DFT results

Crystal & Symmetry & System & Method & Remark & Isotropic part of the ⁸⁹Y hyperfine tensor [MHz] & Anisotropic ⁸⁹Y hyperfine parameter b (A∥ = a + 2b) [MHz] \\
\hline
cubic Y$_2$O$_3$ & Ia$\bar{3}$ & defect pair of calcium on the yttrium site and calcium on the yttrium site, charge -1, spin 1/2, on the Y site with 6 O at a mean 2.28 Å and the Y site with 6 O at a mean 2.28 Å, about C1 symmetry, nucleus: Y with 6 O at 2.25 to 2.29 Å, 2.29 Å from the atom with the most spin & DD-PBE0 on HSE06 geometries & this charge is never the stable one; the isotropic part lacks core polarization & 7.67 & -0.17 \\
ordered Hf$_{0.5}$Zr$_{0.5}$O$_2$ & Pc & defect pair of nitrogen on the oxygen site and yttrium on the hafnium site, polar orthorhombic phase, Hf and Zr in alternate (001) planes, charge +3, spin 1/2, on the O site with 2 Hf and 1 Zr at a mean 2.11 Å, about C1 symmetry, nucleus: Y with 7 O at 2.09 to 2.77 Å and 1 N at 2.34 Å, part of the defect, 2.34 Å from the atom with the most spin & DD-PBE0 on HSE06 geometries & the isotropic part lacks core polarization & -3.62 & -3.19 \\
baddeleyite-type HfO$_2$ & - & defect pair of magnesium on the hafnium site and yttrium on the hafnium site, charge 0, spin 1/2, about C1 symmetry, nucleus: Y with 7 O at 2.16 to 2.39 Å, part of the defect, 3.23 Å from the atom with the most spin & DD-PBE0 on HSE06 geometries & the isotropic part lacks core polarization & -0.68 & -0.81 \\